Simulation summary

B1 InN, (110)-oriented surface, film 6.6 angstroms in thickness by PBE+D4 -> workfunction 4.5 eV
rhodium copper fluoride (RhCuF8) [Imm2], (100)-oriented surface, film 9.3 angstroms in thickness by r²SCAN+rVV10 -> workfunction 8.9 eV